Calculated properties

| formula | case | theory | remark | lower limit of log10 of the uptake rate on Ru(0001) over that on Al2O3 (150 °C) | lower limit of log10 of the uptake rate on Ru(0001) over that on Al2O3 (250 °C) | lower limit of log10 of the uptake rate on Ru(0001) over that on Al2O3 (350 °C) | upper limit of log10 of the uptake rate on Ru(0001) over that on Al2O3 (150 °C) | upper limit of log10 of the uptake rate on Ru(0001) over that on Al2O3 (250 °C) | upper limit of log10 of the uptake rate on Ru(0001) over that on Al2O3 (350 °C) |
|---|---|---|---|---|---|---|---|---|---|
| bare Ru(0001) as against amorphous Al2O3 with 7.2 × 10¹⁴ OH/cm² | initial uptake of tricarbonyl(trimethylenemethane)ruthenium after the inhibitor aniline (100 Pa; a layer with a one-molecule gap in each cell wherever it stays), precursor partial pressure 10 Pa | transition-state theory on rev-vdW-DF2//r²SCAN+rVV10 (no better than guessing on published processes) | this method missed its lab check on sticking probabilities; first steps on ideal surfaces, not a film's selectivity; one patch of a glass that a learned potential made; the limits are for a further step that takes 1 s or no time; the slab has a lower form; this approach missed its lab check on selectivity; uptake on Ru(0001) may be too high | 9.8 | 9.0 | 8.5 | 13.6 | 12.2 | 12.0 |